Computed values

- CrMn2SiC in Cmcm, #63, double counting: fixed, bands: r2scan, kelvin: 600: r²SCAN+DMFT at 600 K with a fixed double counting, paramagnetic charge gap of the paramagnetic DMFT solution 0.0 eV, largest long-lived local moment along one axis in paramagnetic DMFT 0.43 μB, largest DMFT instantaneous local moment m$_{inst}$ along the spin quantisation axis 1.96 μB
- monoclinic Cu$_3$VP$_2$ in C2/m: r²SCAN+rVV10 ρ$_{calc}$ 6.71 g/cc, decomposition energy (negative if stable) 61 meV per atom, E$_{coh}$ 4.38 eV/atom, Fermi-level density of states 0.23 per eV per atom
- triclinic MoW$_2$O$_7$ in P1: r²SCAN+U+rVV10 largest atomic magnetic moment 1.69 μB, saturation magnetic polarisation J$_s$ 0.00 T, energy gain of the FM state over the most stable alternative spin configuration -4 meV per magnetic atom
- orthorhombic PtPdMn$_2$ in Cmmm, (110) slab: r²SCAN surface energy γ 1.66 J/m^2
- Al2VO4 in Pbcm: r²SCAN+U formation energy per atom -3.01 eV/atom
- Ba2VP4 in I-42d: r²SCAN largest atomic magnetic moment 0.98 μB, saturation magnetic polarisation J$_s$ 0.06 T, energy gain of the FM state over the most stable alternative spin configuration 13 meV per magnetic atom
- monoclinic Ta$_4$Si in P2/c: r²SCAN ρ$_{calc}$ 14.54 g/cc, decomposition energy (negative if stable) 57 meV per atom
- HfMnZn2 in Pmm2: r²SCAN net spin moment 0.00 Bohr magnetons per atom
- HfNbMn3Ge in P63mc: r²SCAN largest atomic magnetic moment 3.02 μB, saturation magnetic polarisation J$_s$ 0.00 T, absolute spin polarisation at the Fermi level 0.00 %, energy gain of the FM state over the most stable alternative spin configuration -70 meV per magnetic atom
- hexagonal SnMn$_2$Ge in P-6m2: r²SCAN ρ$_{calc}$ 6.78 g/cc, decomposition energy (negative if stable) 107 meV per atom, E$_{coh}$ 3.43 eV/atom, Fermi-level density of states 0.30 per eV per atom
- LiAlH4 in P2/c: r²SCAN net spin moment 0.00 Bohr magnetons per atom
- RhSbSe in P213: r²SCAN+rVV10 net spin moment 0.00 Bohr magnetons per atom
- rhombohedral IrNiBa$_2$O$_6$ in R-3m, (10-10) slab: r²SCAN (remark: may be polar) surface energy γ 0.90 J/m^2
- orthorhombic TiO$_4$C in Imma: r²SCAN+rVV10 net spin moment 0.00 Bohr magnetons per atom
- Au5SbS4 in P-1: r²SCAN+rVV10 calculated band gap 0.53 eV
- monoclinic MoFeLaBaO$_6$ in P2$_1$/m: r²SCAN+U shear modulus G 52 GPa, elastic modulus 142 GPa